Ru₂Pt in P-3m1; DFT (PBEsol); cell parameter a 2.709 Å; lattice constant c 13.14 Å; ρ 15.80 g/cm³; mean nearest-neighbour (NN) spacing 2.637 Å